Computed values

## MgCd6Se5Te2 (R3m)
DFT-r2SCAN results
harmonic mean of the directional hole effective masses: 0.338 m_e

## MnFe2Co (I4/mmm)
PBEsol+DMFT results
maximum PM-phase persistent d-shell moment: 1.179 μ_B
largest instantaneous d-electron local moment: 2.369 μ_B
ratio of the quasiparticle effective mass to the band mass: 2.216